Computed values

A Ge self-interstitial in Ga2GeTe in I-42d was studied in r²SCAN+rVV10 with HSE06 band edges (remark: further charges may be stable), where its (+2/0) charge transition level above the VBM equals 0.53 eV, its (+2/0) charge transition level below the CBM equals 0.60 eV, its (0/−2) charge transition level above the VBM equals 0.82 eV and its (0/−2) charge transition level below the CBM equals 0.31 eV.
Within r²SCAN+U, the CrSb(PO4)2(10-1) surface in P21/m (outermost layer O, subsurface 2 O) is found to have a specific surface energy of 0.39 J/m2.